crystal; system; method; remark; result
xenon–thallium neutral-atom pair in isolation; lowest-energy state found, with respect to the isolated atoms; scalar-relativistic MP2; "not checked against measurements; lacks spin-orbit coupling, which matters here"; "interaction energy (1.2 Å apart) 164.8 eV; interaction energy (1.3 Å apart) 110.8 eV; interaction energy (1.4 Å apart) 75.82 eV; interaction energy (1.5 Å apart) 52.68 eV; interaction energy (1.6 Å apart) 37.05 eV; interaction energy (1.8 Å apart) 18.81 eV"
clean Cu(111); "reaction [C5H9O2]* + HfCl4 → Cl* + [C5H9O2]HfCl3* at a full inhibitor layer of pivalic acid (bound by tBuCOOH → C5H9O2* + ½ H2; 3.4 per nm²), 1.48 nm² supercell, gas pressure 10 Pa"; transition-state theory on r2SCAN+rVV10; "not checked against measurements; a chelated product may be lower; a product has no bond to the surface, and might desorb; from a constrained structure, not a true saddle; the top may be a constrained point on the way into the layer; with estimated vibrations"; log10 of the reverse rate constant in s⁻¹ (250 °C) 3.4
the gas-phase dissociation SOF4 → SOF3 + F; -; CCSD(T)//ωB97X-D3(BJ); not checked against measurements; bond dissociation energy at 0 K 3.78 eV
Cd solute occupying a host-atom site in the Σ5 (210)/[001] symmetric tilt GB of fcc Al; 0.18 nm² of boundary per Cd atom, tensile test along the boundary normal at T = 0 K, in-plane lattice constants held fixed, 32-site bicrystal, shortest in-plane dimension 4.0 Å, boundary separation 15 Å; RPBE; "not checked against measurements; usually a few % past an instability"; ideal tensile strength (the highest normal stress) 6.1 GPa